Task: estimate the PET-MAD-S 1.6+D3(BJ) (machine-learned potential) result for Ca2HgZnS4 [R3m].
Answer: ΔHf -1.36 eV/atom